First-principles data

Ca4Ni2Zn3 [C2/m, monoclinic]
functional: r²SCAN
Fermi-level density of states: 0.51 per eV per atom

C13H8Br2O [Ccc2, orthorhombic]
functional: r2SCAN+rVV10
mean atoms-in-molecules (AIM) charge on C: 0.05 e
mean atoms-in-molecules (AIM) charge on H: 0.09 e
mean atoms-in-molecules (AIM) charge on O: -1.18 e
mean atoms-in-molecules (AIM) charge on Br: -0.07 e

C16H16Au2Cl4CuN10 [C2/m, monoclinic]
functional: r2SCAN+rVV10 shifted to the HSE06 gap
direct optical absorption onset E_onset at 1 μm⁻¹: 4.02 eV
calculated optical absorption onset relative to Eg: 0.02 eV
direct optical absorption onset E_onset at 10 μm⁻¹: 5.66 eV
linear absorption coefficient (direct transitions, 589 nm): 0.00 per μm
theoretical maximum power conversion efficiency of a 0.5 μm thick solar cell from direct absorption: 0.0 %

SrAu2S2 [I41/amd, tetragonal]
functional: r²SCAN
Eg (r2SCAN, no SOC): 1.84 eV

AlSb2O6 [P321, trigonal]
functional: r²SCAN
mean atoms-in-molecules (AIM) charge on Al: 2.59 e
mean atoms-in-molecules (AIM) charge on Sb: 2.80 e
mean atoms-in-molecules (AIM) charge on O: -1.36 e

ZrPd7Sn2 [I4/mmm, tetragonal], Mössbauer hyperfine parameters of 119Sn
functional: r²SCAN
Sn isomer shift relative to CaSnO3 or SnO2: 1.75 mm/s
nuclear quadrupole splitting of Sn: 0.64 mm/s
electric field gradient Vzz at Sn: -7.66 ×10²¹ V/m²
asymmetry parameter of the electric field gradient at Sn: 0.00

FrNpTe2 [P63/mmc]
functional: HSE
calculated band gap: 1.22 eV

Mg2Pd4Cu2B [I4/mmm]
functional: r²SCAN
ΔHf: -0.45 eV/atom

V5W2Ir [I4/mmm, tetragonal]
functional: r²SCAN
ρλ along the worst axis: 12.7 ×10⁻¹⁶ Ω m²

Sc4N2S3 [C2/m]
functional: r²SCAN
mh at 9° to the (001) plane normal: 0.32 m_e
mh* along b: 1.2 m_e
mh* (9° from a): 4.4 m_e

V3Ir2Ga3 [P-62m]
functional: r²SCAN
minimum V–Ir interatomic distance: 2.59 Å
minimum V–Ga interatomic distance: 2.70 Å

TaPd14Cu [P4/mmm, tetragonal]
functional: r²SCAN
calculated Eg^SOC: 0.00 eV

IrAsS4 [C2/m, monoclinic]
functional: r2SCAN+rVV10
⟨V_Bader⟩(Ir): 15.2 Å³
⟨V_Bader⟩(As): 12.7 Å³
⟨V_Bader⟩(S): 21.9 Å³

Rb2MgV3F12 [C2/m, monoclinic]
functional: HSE
calculated band gap: 0.00 eV

Y6P3TeS2 [C2/m, monoclinic]
functional: r²SCAN
V/N: 23.4 Å3/atom

LaSc3Se6 [P21/m, monoclinic]
functional: r²SCAN
C11: 95.3 GPa
C12: 34.9 GPa
C13: 52.6 GPa
C22: 120 GPa
C23: 50.5 GPa
C33: 120 GPa